Crystal & Space group & Functional & Remark & Result & measured \\
\hline
PrCuS₂ & P2₁/c, no. 14 & DFT-HSE06 & 4f levels left out & calculated least direct gap 2.03 eV & - \\
Cs$_{2}$HgGe$_{4}$ & Pmmn, orthorhombic & DFT-HSE06 & - & calculated band gap 1.0 eV & - \\
LiFeSiO$_{4}$ & Pc, monoclinic & r²SCAN+U & - & energy of formation -2.4 eV per atom & - \\
PaCl$_{4}$ & I4$_{1}$/amd, tetragonal & DFT-r2SCAN & - & energy of formation -2.2 eV per atom & formation enthalpy = -1043.1 kJ/mol (298 K) \\
quadruple perovskite BiMn$_{7}$O$_{12}$ & Cm, monoclinic & r²SCAN+U & - & density 6.21 g/cm³; energy above competing phases 32 meV/atom; states at Fermi level 0.14 per eV per atom & - \\
Li$_{2}$ZnGeO$_{4}$ & I-42m, tetragonal & DFT-HSE06 & - & energy of formation -1.9 eV per atom & - \\
NiFe$_{2}$O$_{4}$ & R3m, rhombohedral & DFT-r2SCAN & - & net moment 0.7 μB per atom & NiFe2O4 (inverse spinel, Fd-3m): saturation moment per atom = 0.329 μB (extrapolated to 0 K) \\
Rb2PtAs2 & Cmcm & DFT-PBE & - & density 5.34 g/cm³; energy above competing phases -133 meV/atom; cohesive energy 3.10 eV/atom & - \\
BaRuH$_{8}$ & P4/nnc, tetragonal & DFT-r2SCAN & - & energy of formation -0.3 eV per atom & - \\
CeHgAsN & P4/nmm & DFT-r2SCAN & - & volume 20 Å³ per atom & - \\
Li$_{2}$CoOS & Pmma, orthorhombic & DFT-r2SCAN & - & largest altermagnetic splitting 0.42 eV; mean altermagnetic splitting 0.044 eV; lead of the best altermagnetic order over the best other 0.0 meV per magnetic atom & - \\
rorisite (CaClF) & P4/nmm & r²SCANh & - & calculated band gap 7.1 eV & - \\